Calculated properties

crystal, space group, system, method, remark, result
orthorhombic TiPdSi2(110) surface, Pmc21, 8.8 Å thick, DFT (PBEsol), -, mean nearest-neighbour distance 2.454 Å; film thickness t from the outermost nuclear positions 6.985 Å; shortest interatomic contact 2.375 Å
Pb4S3Se, R-3m, "(10-10) surface, 6.2 Å film", DFT (PBE), -, mean nearest-neighbour distance 2.735 Å; film thickness t from the outermost nuclear positions 7.689 Å; shortest interatomic contact 2.561 Å
anatase titanium dioxide(110) surface, I41/amd, 5.4 Å thick, DFT (PBE), -, mean nearest-neighbour distance 1.825 Å; film thickness t from the outermost nuclear positions 4.401 Å; shortest interatomic contact 1.798 Å
orthorhombic Pt2GeSi(100) surface, Pmn21, 3.6 Å thick, DFT (r2SCAN), -, mean nearest-neighbour distance 2.433 Å; film thickness t from the outermost nuclear positions 2.947 Å; shortest interatomic contact 2.394 Å
monoclinic TeSe5(100) surface, C2, 15.8 Å thick, DFT (PBEsol), -, mean nearest-neighbour distance 2.450 Å; film thickness t from the outermost nuclear positions 14.33 Å; shortest interatomic contact 2.325 Å
trigonal CdHgSSe(11-20) surface, P3m1, 8.6 Å thick, DFT (PBE), -, mean nearest-neighbour distance 2.558 Å; film thickness t from the outermost nuclear positions 7.078 Å; shortest interatomic contact 2.480 Å
hexagonal vanadium disulfide, P63/mmc, "ultrathin sheet, 4-layer stack", PBE+D3(BJ), -, mean nearest-neighbour distance 2.341 Å; thickness between the outermost atoms 20.48 Å; average interlayer spacing 5.831 Å
monoclinic In4Se3S, C2/m, "ultrathin sheet, 1L", r2SCAN+D3(BJ), -, mean nearest-neighbour distance 2.600 Å; thickness between the outermost atoms 5.379 Å; a 3.978 Å; b lattice parameter 6.884 Å
trigonal TaMoN2(10-10) surface, P-3m1, 5.0 Å thick, DFT (PBEsol), -, mean nearest-neighbour distance 2.107 Å; film thickness t from the outermost nuclear positions 3.749 Å; shortest interatomic contact 2.096 Å
orthorhombic PtNiSn2(010) surface, Pnnm, 14.2 Å thick, DFT (PBE), -, mean nearest-neighbour distance 2.634 Å; film thickness t from the outermost nuclear positions 12.51 Å; shortest interatomic contact 2.613 Å
monoclinic InGa4P3As2(010) surface, Cm, 4.0 Å thick, DFT (PBEsol), -, mean nearest-neighbour distance 2.337 Å; film thickness t from the outermost nuclear positions 2.905 Å; shortest interatomic contact 2.285 Å
orthorhombic Nb2WMo3(010) surface, Cmm2, 6.8 Å thick, DFT (PBEsol), -, mean nearest-neighbour distance 2.689 Å; film thickness t from the outermost nuclear positions 4.604 Å; shortest interatomic contact 2.637 Å
InGaAl3As5, Imm2, "(100) surface, 8.1 Å film", DFT (PBEsol), -, mean nearest-neighbour distance 2.460 Å; film thickness t from the outermost nuclear positions 6.774 Å; shortest interatomic contact 2.423 Å
zinc selenide, -, "(110) surface slab, ca. 8 Å thick, outermost selenium exchanged for oxygen", DFT (PBEsol), -, mean nearest-neighbour distance 2.086 Å; thickness between the outermost atoms 4.645 Å; separation between a replacement atom and the closest atom in the rest of the thin film 1.920 Å
cubic CoCu2(111) surface, Fm-3m, 12.8 Å thick, DFT (PBE), "doubtful: the cells may differ in a second way, such as a distortion that only some of them made, so their differences needn't come from the stated change", mean nearest-neighbour distance 2.362 Å; film thickness t from the outermost nuclear positions 9.265 Å; shortest interatomic contact 2.301 Å
cubic PbGe(110) surface, F-43m, 9.1 Å thick, DFT (PBE), -, mean nearest-neighbour distance 2.782 Å; film thickness t from the outermost nuclear positions 7.565 Å; shortest interatomic contact 2.759 Å